Simulation summary

Task: estimate the r2SCAN+rVV10 result for Rb3NdHo2Te6 in C2/m.
Answer: shortest Ho–Te distance 3.09 Å, shortest Nd–Te distance 3.17 Å and shortest Rb–Te distance 3.57 Å

Q: What does r2SCAN meta-GGA give for ScZrFe2 in Fm-3m?
A: The 3d orbital population per Sc atom (occupied states) is 1.9, the DOS-weighted average of E − EF over occupied Sc 3d states is -1.71 eV, the 4d orbital population per Zr atom (occupied states) is 3.3, the DOS-weighted average of E − EF over occupied Zr 4d states is -1.85 eV, the 3d orbital population per Fe atom (occupied states) is 6.9 and the DOS-weighted average of E − EF over occupied Fe 3d states is -1.82 eV.

Q: What does r2SCAN meta-GGA give for LiRh2Be2 in P4/mbm?
A: The reflectivity (450 nm) is 49 %, the reflectivity (550 nm) is 47 %, the reflectivity (633 nm) is 49 % and the reflectivity (650 nm) is 51 %.

Q: What does r2SCAN meta-GGA give for CeCuMgS3 in P2_1/m?
A: The formation energy from the elements is -1.62 eV atom⁻¹.

Q: What does r2SCAN+rVV10 give for InSb3S6 in P2_1/m?
A: The n-type DOS effective mass is 1.7 m_e, the NC (300 K) is 5.3e+19 cm^-3, the energy separation between the two lowest conduction bands is 0.17 eV, the hole mass is 1.2 m_e, the mdh* is 2.5 m_e and the effective density of states in the valence band at 300 K is 1e+20 cm^-3.

Q: What does r2SCAN+rVV10 give for C8H8N6O3 in P-1?
A: The n-type DOS effective mass is 4.5 m_e, the NC (300 K) is 2.4e+20 cm^-3, the energy separation between the two lowest conduction bands is 0.18 eV, the hole mass is 4.4 m_e, the mdh* is 3.8 m_e and the effective density of states in the valence band at 300 K is 1.9e+20 cm^-3.

Q: What does r2SCAN+rVV10 give for C13H10F3NO2 in P-1?
A: The average net Bader charge per C atom is 0.37 e, the average net Bader charge per H atom is 0.09 e, the average net Bader charge per O atom is -1.20 e, the average net Bader charge per N atom is -1.29 e and the average net Bader charge per F atom is -0.68 e.

Q: What does r2SCAN+U give for Ca2Co2O5 in P2/c?
A: The net magnetic moment μ is 0.00 μB/atom.

Q: What does r2SCAN meta-GGA give for recoil-free γ-ray resonance absorption by tin-119 in La6SnGe in P4/mmm?
A: The isomeric shift of Sn referred to CaSnO3 or SnO2 is 1.78 mm/s, the Sn quadrupole splitting is -0.08 mm/s, the Vzz(Sn) is 0.97 ×10²¹ V/m² and the Sn quadrupolar asymmetry parameter ηQ is 0.00.

Q: What does r2SCAN+U+rVV10 give for C4H20MnN4O18V6 in P-1?
A: The stiffness coefficient c45 is -3.3 GPa, the stiffness coefficient c46 is 0.5 GPa and the stiffness coefficient c56 is 3.4 GPa.

Q: What does r2SCAN+rVV10 give for C12H22Br2 in C2/c?
A: The Pugh's ratio B/G is 1.65, the longitudinal sound velocity is 3.59 km/s, the speed of sound (transverse waves) is 2.07 km/s, the Debye-averaged speed of sound is 2.30 km/s, the θD is 335 K and the amorphous limit of the lattice thermal conductivity is 1.0 W/m-K.

Task: estimate the r2SCAN meta-GGA result for Rb3Cm(PO4)2 in P-3m1.
Answer: convex hull distance ΔE_hull 0.0 meV/atom, crystal binding energy relative to isolated atoms 5.25 eV atom⁻¹, density 4.87 g/cm³, total moment μ_tot 0.00 μB per formula unit and heat of formation with spin-orbit effects included -2.711 eV atom⁻¹